DFT results

single Cl atom adsorbed on free-standing pentagonal PdSe2 monolayer by HSE06 (remark: such values missed their lab check) → (+1/0) CTL above the VBM 0.32 eV, (+1/0) CTL below the CBM 1.89 eV, vacuum-referenced (+1/0) charge transition level -5.65 eV, (0/−1) CTL above the VBM 1.32 eV, (0/−1) CTL below the CBM 0.90 eV, vacuum-referenced (0/-1) charge transition level -4.66 eV
SiO2 (amorphous, dried, strained exposed Si, 1.4 free OH/nm²), reaction Hf(NMe2)4 → HfC4H12N2* + C2H6N* + C2H6N* (Hf(NMe2)4 = tetrakis(dimethylamido)hafnium) at a full inhibitor layer of butanethiol (bound by BuSH → C4H9S* + H*; 0.7 per nm²), 1.45 nm² periodic slab model by r2SCAN+rVV10 (remark: not checked against measurements; an unconfirmed saddle; one patch of a glass that a learned potential made; the slab has a lower form) → transition-state energy relative to the separated reactants -1.22 eV, surface reaction barrier starting from the adsorbed state 0.93 eV
HfZrO4 in P-1, Mg on Zr's site, an ordered alloy by DD-RSH-CAM (remark: a further charge may be stable) → most positive thermodynamically stable charge state 2 e, lowest stable net charge -2 e
Al at an Mo site in a-MoN, arithmetic mean over sites by PBEsol on r2SCAN geometries (remark: not checked against measurements; a learned potential made the glass; sites were chosen for an easy hop of the host's atom) → activation barrier for a jump into an adjacent vacant Mo site 0.75 eV
β-Si3N4(0001) with 6.0 NH2 and 6.0 NH per nm², reaction N-AlMeCl* + NH3 → N-AlCl(NH2)* + CH4 (co-reactant's ligand exchange; following N-H* + AlMe2Cl → N-AlMeCl* + CH4; the grafted Al is bonded to one N and two NH2 of the surface), 1.50 nm² cell by transition-state theory on RPBE//r2SCAN+rVV10 (remark: r2SCAN+rVV10 missed its lab check on barriers) → log10 r (r in s⁻¹ per free site), from the gas phase at 1 Torr and 100 °C -13.0, log10 r (r in s⁻¹ per free site), from the gas phase at 1 Torr and 200 °C -9.5, log10 r (r in s⁻¹ per free site), from the gas phase at 1 Torr and 300 °C -7.2, log10 r (r in s⁻¹ per free site), from the gas phase at 1 Torr and 400 °C -5.6
gaseous TeH(SH)⁻, doublet, anion of: hydrido(sulfanyl)tellurium by ωB97X-D3(BJ) → ω_harm (mode 1 of 6, numbered by increasing wavenumber) 177 cm-1, ω_harm (mode 2 of 6, numbered by increasing wavenumber) 193 cm-1, ω_harm (mode 3 of 6, numbered by increasing wavenumber) 333 cm-1, ω_harm (mode 4 of 6, numbered by increasing wavenumber) 426 cm-1, ω_harm (mode 5 of 6, numbered by increasing wavenumber) 2174 cm-1, ω_harm (mode 6 of 6, numbered by increasing wavenumber) 2752 cm-1
gaseous C5H7O (SMILES O=C1[CH]CCC1) by ωB97M-V//ωB97X-D3(BJ) (remark: not checked against measurements) → EA_ad 1.52 eV
SiClF2 adsorbed on Si-terminated NiSi2(111) by rev-vdW-DF2 → nearest-neighbor distance from adsorbate Si to surface Si 2.33 angstrom, F–Si bond length in the adsorbate 1.60 angstrom, Si–Cl bond length in the adsorbate 2.06 angstrom
titanium nitride (TiN) in Fm-3m, (332) facet, unreconstructed stepped surface with N-terminated (111) terraces, edge termination favoured by PBEsol at midpoint chemical potentials, minimum coordination number 3 (on N), N-deficient by 0.67 atoms per period vs. bulk and terraces by RPBE on rescaled PBEsol geometries (remark: not checked against measurements) → vacuum work function 5.40 eV [measured: TiN (Fm-3m): work function 4.6 eV]
diamond cubic Si in Fd-3m, interstitial Sc, charge +2, spin 1/2, about C3v symmetry, nucleus: Si with 4 Si at 2.35 to 2.36 Å, 4.55 Å from the atom with the most spin, mean of 3 alike by r2SCAN on HSE06 geometries → net unpaired spin inside the atomic Voronoi polyhedron 0.005 electrons
reconstructed, initially bare β-Ga2O3(010) surface with 10.2 HCl/nm² adsorbed, in-plane supercell area: 1.37 nm2 by RPBE//r2SCAN+rVV10 (remark: a rebuilt layer, which a real surface needn't reach) → vacuum-level shift ΔE_vac from the unmodified surface, with the slab-interior potential as reference 0.11 eV
the reaction Si3H8* → SiH3SiH2SiH2* + H* on Si-terminated C49-TiSi2(021) (axes a < c < b) by RPBE//rev-vdW-DF2 (remark: not checked against measurements; an adsorbate has partly split) → surface reaction energy ΔE, each adsorbate in its own cell -0.72 eV
decomposition of adsorbed BHN(C(CH3)(NCH3))(CH3) to adsorbed BN(C(CH3)(NCH3))(CH3) and adsorbed H over Rh(111) by r2SCAN+rVV10//rev-vdW-DF2 (remark: the same calculation in rev-vdW-DF2 missed its lab check; the slab's lower magnetic state isn't used) → ETS − EIS, with the adsorbed reactant as initial state 0.12 eV
non-crystalline InGaZnO4, H atom (neighbours Zn at 1.61 Å (which has 4 O), In at 1.98 Å (4 O); nearest O at 2.42 and 2.44 Å) with the most spin in its sphere at interstitial H (charge 0; as H on metal; nearest metals Zn at 1.6 Å, In at 2.0 Å, Zn at 2.5 Å, Zn at 2.7 Å and Ga at 3.0 Å) by HSE06 on r2SCAN geometries (remark: a learned potential made the glass; the structure isn't a minimum in HSE06; this form is never the stable one in HSE06) → s-projected atomic spin population (PAW sphere) 0.168 electrons
HfO2(-111) (monoclinic, hydroxylated, terminal OH 2.3/nm², bridging OH 2.3/nm²), band of the bend of OH bonded to two Hf (the 3rd highest in wavenumber of 5 such; one mode per cell) at the reacting site after the step O-H* + HfBr4 → O-HfBr3* + HBr, slab model with a cell area of 1.3 nm² by rev-vdW-DF2 (remark: not checked against measurements; the product may have lower forms) → integrated IR absorption intensity per cell, polarised along the surface normal 62 km/mol
wurtzite GaN with 16.7% Lu on the cation sublattice, (0001) film with εxx = εyy = +2% in the film plane, one Ga40Lu8N48 SQS supercell, all dipoles reversed together via the layered hexagonal structure by LDA (remark: not checked against measurements) → transition-state energy for polarization switching, relative to the initial polar state 352.1 meV per formula unit, ΔE between final and initial polarization states, E_final − E_initial, with dopants kept on their original sites 0.7 meV per formula unit, spontaneous polarisation along c, taken as half the switched charge 116.4 μC/cm²
bare CoSi2(111), ending in a Si-Co-Si trilayer, O atom (bonded to C; one of 3 alike) of intact adsorbed Co(CO)3(NO), coverage 0.91 per nm² by RPBE ΔSCF on r2SCAN+rVV10 geometries (remark: its lab check passed, but had no case like this; at best metastable, as a reacted form is lower) → O 1s BE (vs. EF, one-point calibration to experiment) 532.79 eV
clean GaAs(001) beta2(2x4), reaction Zn(CH3)2(g) → ZnCH3* + CH3* (dissociative adsorption; ZnCH3 goes to the As atom and CH3 to the Ga atom) at a threefold atom at the trench's edge and the dimer atom that it bears (bare Ga and bare As), 2.55 nm² simulation cell by r2SCAN+rVV10 (remark: this method missed its lab check on barriers; no saddle was found; the barrier from the intact adsorbed state is unknown) → activation barrier from the start of the path 0.00 eV
Si32P4O74 model of phosphosilicate glass with one phosphorus atom per eight silicon atoms, reaction Si-O + H2O → Si-OH + H-O of one molecule with one Si-O bond, arithmetic mean across 3 typical bonds by r2SCAN+rVV10 (remark: barely checked against measurements; the glass is a bond-switching model; probably about 0.2 eV too low, to judge by coupled cluster on molecules; at some sites it includes a lasting rearrangement of the glass) → reaction barrier measured from the free molecule and the empty glass 1.39 eV
Sn-doped polar orthorhombic Hf0.5Zr0.5O2 (Pca2₁) with Sn on 18.8% of cation sites, zero stress, one Hf13Zr13Sn6O64 SQS supercell, coherent switching, oxygen moving across the cation planes, Pbcm pathway by PBEsol (remark: the same calculation in r2SCAN+rVV10 missed its lab check; real films switch at far lower fields) → ideal coercive field from the steepest point of the switching energy profile, forward 15.0 MV/cm, backward intrinsic coercive field (maximum-slope estimate from the switching path) 15.0 MV/cm
Zn–Au pair (neutral atoms, isolated), lowest-energy state found, with respect to the isolated atoms by scalar-relativistic Hartree-Fock (remark: not checked against measurements) → two-body interaction energy at 1.4 Å separation 32.17 eV, two-body interaction energy at 1.5 Å separation 20.43 eV, two-body interaction energy at 1.6 Å separation 12.85 eV, two-body interaction energy at 1.8 Å separation 4.754 eV, two-body interaction energy at 2 Å separation 1.405 eV, two-body interaction energy at 2.2 Å separation 0.103 eV
one F atom replacing one O atom in amorphous In-Ga-Zn oxide (In:Ga:Zn atomic ratio 10:1:1), EF = EC, with ½F2 and ½O2 as reference states by HSE06 (relaxed in HSE06) (remark: a learned potential made the glass; not checked against measurements; some sites trap no further electrons) → standard deviation of the site-dependent formation energy for the charge state q = +1 0.25 eV
(2×2)-O/Ru(0001) with 1/4 ML of O at hcp sites, reaction Ru(dmbd)(CO)3 → Ru(dmbd)(CO)2* + CO* (dissociative adsorption; dmbd = 2,3-dimethylbutadiene), 1.01 nm² simulation cell by r2SCAN+rVV10 → transition-state interatomic distance of the Ru–C bond broken in the reaction 2.24 angstrom, νi(TS), lower bound 159 cm-1
indium substituted for titanium at the head-to-tail 90° (101) domain boundary in tetragonal PbTiO3, net defect charge -1, site x = 0.5, y = 0.5, z = 0.5 in the nonpolar parent's cell, 89 Å² of domain boundary per defect by r2SCAN+rVV10 (remark: not checked against measurements; a lower bound) → DW migration barrier, defect-free, same wall area 0.043 eV